Simulation summary

Task: estimate the r2SCAN result for Mg2Ga2Se5 in P-3m1, #164.
Answer: electronic part of the relative permittivity at the r²SCAN level 6.26

Task: estimate the r2SCAN result for As9S7 in P1, #1.
Answer: electronic part of the relative permittivity at the r²SCAN level 6.42

Task: estimate the r2SCAN result for SiCH2 in P3m1, #156.
Answer: electronic part of the relative permittivity at the r²SCAN level 3.60

Q: What does r2SCAN give for CuBe2AlTe4 in I-42m?
A: The electronic part of the relative permittivity at the r²SCAN level is 7.67.

Task: estimate the r2SCAN result for Mg24HgZn7O32 in P-42m, #111.
Answer: electronic part of the relative permittivity at the r²SCAN level 3.52

Q: What does r2SCAN give for Nd2Hf2O7 in Fd-3m?
A: The electronic part of the relative permittivity at the r²SCAN level is 4.28.

Task: estimate the r2SCAN result for Li2Sr3Al2ON4 in P21/c.
Answer: electronic part of the relative permittivity at the r²SCAN level 4.66

Task: estimate the r2SCAN result for ordered AlSb0.5As0.5 in I-42d, #122.
Answer: electronic part of the relative permittivity at the r²SCAN level 9.37

Q: What does r2SCAN give for MgZn2O3 in Cmc21, #36?
A: The electronic part of the relative permittivity at the r²SCAN level is 3.63.

Q: What does r2SCAN give for Al2TeO6 in Pnma, #62?
A: The electronic part of the relative permittivity at the r²SCAN level is 3.55.

Q: What does r2SCAN give for (SF6)(F2) in C2/c, #15?
A: The electronic part of the relative permittivity at the r²SCAN level is 1.82.

Q: What does r2SCAN give for Cs2ZrSnTe4 in P2/c?
A: The electronic part of the relative permittivity at the r²SCAN level is 10.07.